Simulation summary

When the point defect Os<sub>Mg</sub> in magnesium oxide (MgO) (charge -1, spin 1/2, about D4h symmetry, nucleus: Mg with 6 O at 2.08 to 2.13 Å, 2.94 Å from the atom with the most spin, mean of 4 alike) is calculated with DD-PBE0 on HSE06 geometries, the ²⁵Mg nuclear quadrupole coupling constant is -1.14 MHz and the site spin magnetisation (Voronoi-cell integration) is 0.000 electrons.